First-principles data

amorphous InGaZnO4, In atom (with a share of the trapped electrons; neighbours O at 2.18, 2.19, 2.21, 2.24 and 2.40 Å; nearest metal In at 2.81 Å; 5.38 Å from the defect) at interstitial H (charge -1; as a hydroxyl; nearest metals Zn at 2.2 Å, Zn at 2.3 Å, Ga at 2.4 Å, In at 2.7 Å and In at 3.0 Å) by r²SCAN (remark: a learned potential made the glass; it may ionize in a larger cell; metals trap two of the electrons, and in HSE06 such forms are almost never as stable as charge +1; includes a lasting rearrangement of the glass) => gain of s electrons in the atom's sphere (relative to the same atom without the defect) 0.10